Simulation summary

We ran DFT (PBE) on CdZnO2 (P3m1, trigonal) and found that its V/N is 15 Å^3/atom.
We ran r2SCAN meta-GGA on Nb2Si3C5 (Imm2) and found that its V/N is 12 Å^3/atom.